First-principles data

[r²SCAN+D3(BJ)-ATM] ZnSnO3 [R32], neutral Zn interstitial, 40-atom cell, from the pure elements (remark: doubtful): formation energy = 3.48 eV
[GGA-PBEsol] Sr2TaNbO6 [P4/mmm], neutral Nb-on-Ta antisite, 40-atom cell, from the pure elements: formation energy = 0.17 eV
[HSE] CdCu₂Ca₅ [Fmmm]: mean density of states in a window of roughly ±0.4 eV centred on EF = 0.552 states/eV per atom
[HSE] scheelite-type BaMoO4 [I41/a], (001) surface, 9.5 Å film: electron affinity (EA) = 2.38 eV
[GGA-PBEsol] Ru₆Mn₃Cr₂Nb [C2/m]: net magnetic moment μ = 1.13 μB per atom
[PET-MAD-S 1.6 (machine-learned potential)] InPt₂Y [P2₁/m]: formation enthalpy = -1.03 eV atom⁻¹
[GGA-PBEsol] FeMnBaP₂ [I-4m2]: S-wave velocity of the polycrystalline material = 2.842 km s⁻¹, elastic Debye temperature θD = 363.4 K
[rev-vdW-DF2] Au2Cu4Sn3Bi3 [P3m1], neutral B interstitial, 36-atom cell: mean density of states in a window of roughly ±0.4 eV centred on EF = 0.379 states/eV per atom
[HSE] ScBa₂AsO₆ [Fm-3m], S substitutional on O (SO), 1-in-24 replacement: energy of substitution = 4.35 eV
[WC] In₃PdRh₂Y₃ [P-62m], (10-10) facet, t_film = 19.4 Å: mean density of states in a window of roughly ±0.2 eV centred on EF = 0.686 states/eV per atom
[PBEsol+DMFT] InTiSc₂O [P4/mmm]: maximum dynamically screened moment of a d shell in the paramagnetic state = 0.542 μB, largest instantaneous d-electron local moment = 1.694 μB
[GGA-PBEsol] Ni₅RhTi₆ [C2/m], (100) facet, t_film = 19.1 Å: average distance from each atom to its closest neighbor = 2.493 Å, z_max − z_min of the slab's atomic positions = 17.15 Å, separation of the closest pair of atoms = 2.412 Å
[GGA-PBEsol] In₃AuCo [P3m1], neutral native Au interstitial (Auᵢ), 30-atom supercell, referenced to the pure elements: formation energy = 1.08 eV
[HSE] ZnNi₂V [P4/mmm]: mean density of states in a window of roughly ±0.2 eV centred on EF = 0.379 states/eV per atom, average Fermi velocity = 5.310 10⁵ m/s
[r²SCAN+rVV10] Ti₂CSb [R-3m], (11-20) facet, t_film = 9.6 Å: electron work function = 4.09 eV
[GGA-PBEsol] ZnZr₄N₃ [P6₃/mmc], neutral vacant Zr site (VZr) (6-fold site), calculated in a cell of 48 atoms: mean density of states in a window of roughly ±0.4 eV centred on EF = 0.469 states/eV per atom
[HSE] AlGa₂Ta [I4/mmm], (100) facet, t_film = 7.6 Å (remark: doubtful: it includes the strain energy of another functional's geometry): surface formation energy = 1.83 J/m2
[HSE] Al₂PdPtLa [P4/nmm], (100) facet, t_film = 8.7 Å: electron work function = 3.80 eV
[HSE] Ir₆MnTi₅ [P2/m], (001) facet, t_film = 13.2 Å (remark: not the ground state): mean density of states in a window of roughly ±0.2 eV centred on EF = 0.382 states/eV per atom, spin polarization ratio near the Fermi energy = -19.21 %, maximum spin magnetic moment on a single atom = 4.067 μB
[BEEF-vdW] InZn₂LaMg [I-4m2], Ge substitutional on In (GeIn), 1-in-5 replacement: energy of substitution = -0.18 eV
[HSE] NiPd₂Pt₂Fe₄ [C2/m], (100) facet, t_film = 21.5 Å (remark: doubtful: it includes the strain energy of another functional's geometry): surface formation energy = 1.87 J/m2
[BEEF-vdW] GaAlS₂Te [Cm]: mean density of states in a window of roughly ±0.4 eV centred on EF = 0.143 states/eV per atom
[GGA-PBEsol] Sn₂AgAu₇Sb₂ [C2/m], Al substitutional on Sn (AlSn), 1-in-8 replacement: energy of substitution = -0.22 eV
[LDA] Y2IrSi2 [C2/m], Ag substituting for Ir, 1 in 6: mean density of states in a window of roughly ±0.4 eV centred on EF = 0.615 states/eV per atom
[MACE-MPA-0 (machine-learned potential)] Pt₄Nb₃HfGe₄ [Pm]: formation enthalpy = -0.66 eV atom⁻¹
[HSE] CuAgLaGe₂ [I-4m2], (100) facet, t_film = 6.4 Å (remark: doubtful): mean density of states in a window of roughly ±0.2 eV centred on EF = 0.330 states/eV per atom
[LDA] Pb8Te [I4/mmm], (001) surface, 7.5 Å film (remark: doubtful): mean density of states in a window of roughly ±0.2 eV centred on EF = 0.713 states/eV per atom
[WC] InZnPSe [R3m]: average volume per atom = 24.5 Å3/atom
[r²SCAN+D3(BJ)] Sn₃V₂Se₁₀ [C2/m], 2D slab, 1 ML: average distance from each atom to its closest neighbor = 2.580 Å, vertical distance between the top and bottom atoms = 3.359 Å, lattice parameter along the a axis = 3.654 Å, lattice parameter b = 32.68 Å
[HSE] Ni₂TaP₂ [P-3m1], (10-11) facet, t_film = 13.8 Å: electron work function = 4.55 eV
[MACE-MPA-0 (machine-learned potential)] Ti₆SiC₂ [P-6]: average volume per atom = 12.6 Å3/atom
[HSE] BeCu2Br4 [I-42m], (100) surface, 14.0 Å film: surface formation energy = 0.09 J/m2